First-principles data

near-interface V_O–N complex for a-Al₂O₃ on ZnO(112̄0), 0.5 Å deep in ZnO, measured from interface 1; TASK (remark: one site in one model; a metastable level in HSE06; the defect moves or rebonds away from this site; an unsure charge correction; its depth differs with its charge; the same calculation in HSE06 missed its lab check); trap energy E_T − E_V for the +5/+4 transition, with respect to the ZnO valence band 0.06 eV